Computed values

LaRh₃Si₂ [P6/mmm, No. 191] / r2SCAN meta-GGA / resistivity times mean free path along worst axis: 41.7 ×10⁻¹⁶ Ω m²